First-principles data

SnAg4Mg [F-43m, #216] | DFT-PBEsol | mean density of states in a window of roughly ±0.2 eV centred on EF 0.164 states/eV per atom